Calculated properties

Pt6NiSi (P4/mmm, no. 123) by DFT (PBE) => net spin moment 0.0 μB/atom
Ni3Co3Fe2 (P-4m2, no. 115) by DFT-LDA => volume 10 Å³ per atom